compound  space group  case  method  remark  electron affinity (EA) [eV]
Pb3Sn2S2Se3(11-20) surface  No. 160  6.3 Å thin film  LDA  doubtful: the cells may differ in a second way, such as a distortion that only some of them made, so their differences needn't come from the stated change  4.2
UB2O6  -  nanosheet  BEEF-vdW  -  5.9
KTlCu2Cl4  I222  (010) surface, 18.4 Å film  SCAN+rVV10  -  3.1
NaO(100) surface  No. 71  12.5 Å thin film  PBEsol  -  1.5
NiWO4  P2/c  (010) surface, 11.2 Å film  r2SCAN  not the ground state  6.1
CdInSbSe(11-20) surface  No. 160  13.4 Å thin film  PBEsol  -  4.2
Ca3N2(10-10) surface  No. 167  7.1 Å thin film  TASK  -  0.8
GeAs2  -  neutral As vacancy (site 4 of 4) in a sheet, 48-atom cell  WC  -  4.9
CoSeBr  C2/m  sheet, 2 layers  LDA  -  4.8
Rb2NiSb2  -  (100) thin film, slab thickness of about 7 Å, indexed in the ordered cell, Sb atoms nearest the surface replaced with P  HLE16  -  1.3
CaMgF4  -  (001) thin film, approximately 8 Å thick, indexed in the unit cell of the ordered structure  mBEEF  -  1.3
Pb3CdS4(100) surface  No. 44  6.1 Å thin film  PBEsol  -  4.5